gas-phase reaction Al(CH2CHCH2)(C2H5)2 → Al(CH2CHCH2) + CH3CH2CH2CH3
functional: ωB97M-V//PBE0-D3(BJ)
remark: not checked against measurements
molar reaction enthalpy at 298 K: 97.6 kJ/mol